DFT results

AlCuPdBa (space group R3m) by DFT (r2SCAN) -> real dielectric function ε_1(633 nm) -6.3, ε_2 at 633 nm 8.5
Ba5P9 (space group Fdd2) by r²SCAN+rVV10 -> real dielectric function ε_1(633 nm) 9.1, ε_2 at 633 nm 3.2
SnIn2Sc (space group P4/mmm) by DFT (r2SCAN) -> real dielectric function ε_1(633 nm) -14, ε_2 at 633 nm 27
MgCa2 (space group P4/mmm) by DFT (r2SCAN) -> real dielectric function ε_1(633 nm) -7.1, ε_2 at 633 nm 4.4
GaAg2Mg (space group P63/mmc) by DFT (r2SCAN) -> real dielectric function ε_1(633 nm) -10, ε_2 at 633 nm 21
Zn5Ir2La (space group Immm) by DFT (r2SCAN) -> real dielectric function ε_1(633 nm) -11, ε_2 at 633 nm 17
AuEr2 (space group Pnma) by DFT (r2SCAN) -> real dielectric function ε_1(633 nm) -0.65, ε_2 at 633 nm 20
InAuPdMn (space group F-43m) by DFT (r2SCAN) -> real dielectric function ε_1(633 nm) -9.3, ε_2 at 633 nm 4.3
Al5Ag3La2 (space group P-4m2) by DFT (r2SCAN) -> real dielectric function ε_1(633 nm) -6.8, ε_2 at 633 nm 28
ZrScF6 (space group Fm-3m) by DFT (r2SCAN) -> real dielectric function ε_1(633 nm) 0.85, ε_2 at 633 nm 0.06
Sn2In6Ag (space group C2/m) by DFT (r2SCAN) -> real dielectric function ε_1(633 nm) -31, ε_2 at 633 nm 24
Au5AgPd6 (space group P2/m) by DFT (r2SCAN) -> real dielectric function ε_1(633 nm) -7.0, ε_2 at 633 nm 16